First-principles data

- m-HfO₂, Ti–Zr complex (TiHf–ZrHf), charge +1, spin 1/2, about C1 symmetry, nucleus: Ti with 7 O at 1.88 to 2.24 Å, part of the defect, 2.06 Å from the atom with the most spin: r²SCAN on HSE06 geometries net spin on the atom (in its Voronoi cell) -0.035 electrons